Simulation summary

wurtzite GaN with Lu on 16.7% of the cation sites, (0001) film at -1% biaxial strain, one quasi-random Ga40Lu8N48 cell, uniform polarization reversal through the layered hexagonal structure / r2SCAN+rVV10 (remark: this method missed its lab check; real films switch at far lower fields) / intrinsic coercive field from the path's steepest slope (forward) 40.1 MV/cm / intrinsic coercive field from the path's steepest slope (backward) 40.3 MV/cm
Y,Ce-codoped polar orthorhombic (Pca2_1) Hf0.5Zr0.5O2 with Y on 12.5% and Ce on 6.25% of the cation sites and compensating vacancies on 3.12% of the O sites, 0 GPa, one Hf13Zr13Y4Ce2O62 quasirandom supercell, spatially uniform +P to −P switching, cross-plane oxygen motion through Pbcm / r2SCAN+rVV10 (remark: this method missed its lab check; the polar phase is strongly distorted; a more distorted form of the stress-free polar phase is lower; real films switch at far lower fields) / intrinsic coercive field from the path's steepest slope (forward) 28.6 MV/cm / intrinsic coercive field from the path's steepest slope (backward) 20.0 MV/cm
vacancy-compensated Ca-doped Pca2₁ Hf0.5Zr0.5O2, Ca on 3.12% of cation sites and vacancies on 1.56% of O sites, Zr16Hf15CaO63 SQS (one configuration), (111) film strained biaxially by -3%, collective polarization reversal, anions crossing the cation planes, Pbcm-mediated / r2SCAN (remark: the same calculation in r2SCAN+rVV10 missed its lab check; real films switch at far lower fields) / intrinsic coercive field from the path's steepest slope (forward) 16.0 MV/cm / intrinsic coercive field from the path's steepest slope (backward) 17.6 MV/cm
polar orthorhombic (Pca21) Hf0.5Zr0.5O2 with Ce on 6.25% of the cation sites, (001) film at -3% biaxial strain, one quasi-random Hf15Zr15Ce2O64 cell, uniform polarization reversal with oxygen crossing the cation planes, through Pbcm / PBEsol (remark: the same calculation in r2SCAN+rVV10 missed its lab check; real films switch at far lower fields) / intrinsic coercive field from the path's steepest slope (forward) 22.9 MV/cm / intrinsic coercive field from the path's steepest slope (backward) 17.7 MV/cm
polar Pca2₁ ZrO2 with cation-site Y and anion-site F fractions of 6.25% and 3.12% respectively, zero stress, single Zr30Y2O62F2 SQS cell, homogeneous polarization switching with polar and spacer layers interchanged / r2SCAN+rVV10 (remark: this method missed its lab check; real films switch at far lower fields) / intrinsic coercive field from the path's steepest slope (forward) 10.0 MV/cm / intrinsic coercive field from the path's steepest slope (backward) 6.4 MV/cm
vacancy-compensated Mg-doped Pca2₁ HfO2, Mg on 3.12% of cation sites and vacancies on 1.56% of O sites, film orientation (001), biaxial strain -3%, one Hf31MgO63 SQS, switching path: uniform, polar ↔ spacer layer swap / PBEsol (remark: the same calculation in r2SCAN+rVV10 missed its lab check; real films switch at far lower fields) / intrinsic coercive field from the path's steepest slope (forward) 16.7 MV/cm / intrinsic coercive field from the path's steepest slope (backward) 14.5 MV/cm
o-HfO2 (Pca2₁, polar) with 1.56% of O sites vacant and uncompensated, uniform switching with interconversion of polar and spacer layers, Hf32O63 supercell, no external stress / r2SCAN+rVV10 (remark: this method missed its lab check; another path to the same state is lower; real films switch at far lower fields) / intrinsic coercive field from the path's steepest slope (forward) 18.2 MV/cm / intrinsic coercive field from the path's steepest slope (backward) 17.6 MV/cm
yttrium-doped wurtzite Al0.75Sc0.25N (8.33% of cation sites), (0001) film, +3% biaxial strain, Al32Sc12Y4N48 SQS cell, homogeneous polarization switching via the h-BN-like structure / PBEsol (remark: the same calculation in r2SCAN+rVV10 missed its lab check; real films switch at far lower fields) / intrinsic coercive field from the path's steepest slope (forward) 9.9 MV/cm / intrinsic coercive field from the path's steepest slope (backward) 8.7 MV/cm